| crystal | symmetry | system | theory | lowest zone-center optical phonon frequency (negative if imaginary) [cm-1] |
|---|---|---|---|---|
| CaIn2GeCl6 | R3 | - | PET-OMAD-S (machine-learned potential) | 41.04 |
| V5AuC2 | Immm | - | PET-MAD-S 1.6 (machine-learned potential) | 102.1 |
| RuPt | P4/mmm | under +1.12% shear between [001] and [100] | GGA-PBEsol | 163.0 |
| Ca6Pt2Au | P-31m | - | PET-OMat-S (machine-learned potential) | 41.69 |
| Rb2MgGeS4 | I-42m | - | PET-MAD-S 1.6 (machine-learned potential) | 55.42 |
| GaNBr | C2/m | - | rVV10 | -37.34 |
| Cu2ZnTiS2Se2 | Fmm2 | - | PET-MAD-S 1.6 (machine-learned potential) | 67.98 |
| RbVN2 | Fd-3m | - | r²SCAN | -98.20 |